Crystal; Symmetry; Case; lab value; Theory; Remark; Hole mass (harmonic mean over directions) [m_e]
MoWS2Se2; P-6m2; -; -; rev-vdW-DF2; -; 0.791
Cl6TeTl2; Fm-3m, No. 225; -; -; DFT-PBEsol; -; 7.040
alpha-Si3N4; P31c; -; -; DFT (LDA); -; 1.410
Br6Cs3Y; Fm-3m, No. 225; 1.5 GPa; -; rSCAN; doubtful; 2.262
HgS3Sn; R-3, No. 148; -; -; DFT (LDA); -; 0.389
BaO9Sr2Ti3; P-3m1, No. 164; -; -; DFT-PBE; -; 1.177
zinc-blende GaAs; F-43m; +1% biaxial strain in the (110) plane; unstrained GaAs (F-43m): hole mass = 0.45 m_e (300 K); DFT-PBEsol; doubtful: the gap is so narrow that the bands may be inverted; 0.046
CdGe4O10Zn; Amm2, No. 38; (001) plane strained biaxially by -0.8%; -; DFT-r2SCAN; doubtful; 1.291